DFT results

compound	case	method	remark	potential energy (relative to the slab at rest and the projectile far away) [eV]
structurally rearranged amorphous Si₃N₄ surface bearing NH₂ and NH groups	one impact of a neutral 25 eV Cl atom, incident along the normal, on a line that passes 1.12 Å from N 4.2 Å below the top and 0.41 Å from Si 5.2 Å below the top, slab at 0 K, at the moment of the greatest force on the projectile	RPBE on r²SCAN geometries	not checked against measurements; one trajectory, not a mean; a learned potential made the glass	11.54
free sheet of graphene	one impact of a neutral 50 eV Ar atom, incident along the normal, aimed at a point 0.1 Å from the middle of the widest gap between the top atoms, on a line that passes 1.32 Å from C at the top and 1.36 Å from C at the top, slab at 0 K, at the moment of the greatest force on the projectile	DFT-r2SCAN	not checked against measurements; one trajectory, not a mean	21.26